First-principles data

BaZnH4 (Pnma) / r²SCAN / magnetization M: 0.00 μB/atom
MnFe6B2 (Immm) / r²SCAN / magnetization M: 1.97 μB/atom
marcasite-type NiN2 / r²SCAN (remark: the magnetic order is undecided) / magnetization M: 0.06 μB/atom
Ru2ZnSn (Fm-3m) / r2SCAN+rVV10 (remark: the magnetic order is undecided) / magnetization M: 0.11 μB/atom
Si (P-3m1) / r²SCAN / magnetization M: 0.00 μB/atom
CaAl2O4 (P21/c) / r²SCAN / magnetization M: 0.00 μB/atom
Cu2Ta3S6 (P63/mmc) / r²SCAN / magnetization M: 0.00 μB/atom
K3BaTcSb3F24 (Pmm2) / r²SCAN (remark: the magnetic order is undecided) / magnetization M: 0.09 μB/atom
AlSi6C6NH (P-3m1) / r2SCAN+rVV10 / magnetization M: 0.00 μB/atom
LiMg7GeV15O32 (P1) / r2SCAN+U (remark: the magnetic order is undecided) / magnetization M: 0.11 μB/atom
In3BiTe (P21/m) / r2SCAN+rVV10 / magnetization M: 0.00 μB/atom
MgSe (Cmcm) / r²SCAN / magnetization M: 0.00 μB/atom
L12 TaRh3 / r²SCAN / magnetization M: 0.00 μB/atom
CaYGaGeO6 (Pm) / r2SCAN+rVV10 / magnetization M: 0.00 μB/atom
Sc6Pd7Al16 (Fm-3m) / r²SCAN / magnetization M: 0.00 μB/atom
Na2MoO2F4·H2O (P212121) / r2SCAN+rVV10 / magnetization M: 0.00 μB/atom
cubic PdSe2 / r²SCAN / magnetization M: 0.00 μB/atom
CsCu2PS4 (Pmn21) / r²SCAN / magnetization M: 0.00 μB/atom
BiSeBr (P-3m1) / rev-vdW-DF2 / magnetization M: 0.00 μB/atom
ZnAl2SeS3 (Pnma) / r2SCAN+rVV10 / magnetization M: 0.00 μB/atom
cubic SrTiO3 (Pm-3m) / r²SCAN / magnetization M: 0.00 μB/atom
Cu3TaSe2S2 (Cmm2) / r²SCAN / magnetization M: 0.00 μB/atom
CsTlBaPt2Ir4B7N7Te12 (P3) / r2SCAN+rVV10 / magnetization M: 0.00 μB/atom
SrCaBiTaO6 (P21) / r²SCAN / magnetization M: 0.00 μB/atom
BaSr4Te5 (C2/m) / HSE06 / magnetization M: 0.00 μB/atom
Sc2N (I4/m) / r²SCAN / magnetization M: 0.00 μB/atom
BiScO2 (R-3m) / r²SCAN / magnetization M: 0.00 μB/atom
Ag2Pt3HfSe6 (Cm) / r²SCAN / magnetization M: 0.00 μB/atom
LiTlBa2Mg4W2O8(PO4)4 (C2) / r2SCAN+rVV10 / magnetization M: 0.00 μB/atom
double perovskite Sr2AlTaO6 / MS2 / magnetization M: 0.00 μB/atom
Ca4Pt2Si (P4/mmm) / r²SCAN / magnetization M: 0.00 μB/atom
LiNd3CuHf(SO4)4(TeO3)4 (P1) / HSE06 (remark: 4f moments left out; the magnetic order is undecided) / magnetization M: 0.02 μB/atom